Calculations on CsGe₃IrPt [P3m1, No. 156] with r2SCAN+rVV10 yield a formation energy per atom of -0.21 eV/atom.
Calculations on BrCa₄ClSb₂ [I4̄m2, No. 119] with r²SCAN yield a formation energy per atom of -1.71 eV/atom.
With r²SCAN, we obtain for Ca₃O₆Tl₂ [C2/m, No. 12] a formation energy per atom of -2.08 eV/atom.
Calculations on Ac₂I₂Sb [P3̄m1, No. 164] with rev-vdW-DF2 yield a formation energy per atom of -1.39 eV/atom.
With r²SCAN, we obtain for BiNi₂PbSc₂ [P4̄m2, No. 115] a formation energy per atom of -0.58 eV/atom.
Calculations on strontium disulfide (SrS₂) [I4/mcm, No. 140] with r2SCAN+rVV10 yield a formation energy per atom of -1.66 eV/atom.
Calculations on Al₆O₁₂PtSr₄ [I4̄3m, No. 217] with r²SCAN yield a formation energy per atom of -3.08 eV/atom.
Calculations on F₇O₈Sc₅Sn₄ [C2/m, No. 12] with r2SCAN+rVV10 yield a formation energy per atom of -3.16 eV/atom.